Simulation summary

Task: estimate the SOGGA result for a neutral Ge vacancy (site 3 of 7) in Sn3Ge7 in Imm2 (30-atom cell, Sn-rich) (remark: doubtful: it includes the strain energy of another functional's geometry).
Answer: formation energy 2.3 eV

Q: What does r²SCAN give for a neutral lead vacancy (VPb) (site 1 of 3) in MgPb₃S₂Se₂ in Pmm2 (32-atom host supercell, chemical potentials taken from the elemental phases)?
A: The formation energy is 2.3 eV.

Task: estimate the rVV10 result for a neutral tungsten vacancy (VW) (next to 6 Se) in TaW₃Se₆Te₂ in P6̄m2 (36-atom host supercell, chemical potentials taken from the elemental phases).
Answer: formation energy 3.9 eV

Q: What does SevenNet-0 (machine-learned potential) give for a neutral Sn vacancy in MgPtSn in F-43m (24-atom cell, from the pure elements)?
A: The formation energy is 2.5 eV.